At the PBE level, monoclinic MgAl [#10] (uniaxial ε_[001] = +1%, ε_⊥ = 0) shows a calculated band gap E_g of 0.00 eV. Experimentally, unstrained MgAl (phase not stated) has a band gap of 0 eV (metallic, no gap).

According to GW (G0W0 from PBE), chalcopyrite-type LiPN2 ((001)-plane biaxial strain: -1.5%) has a calculated band gap E_g of 5.27 eV.

According to HSE06@PBE, orthorhombic SiCO4 [#65] has a calculated lowest direct band-gap energy E_dir of 4.327 eV.

At the revPBE+D3(BJ) level, dhcp Al [#194] (remark: doubtful) shows an average v_F of 12.80 10⁵ m/s.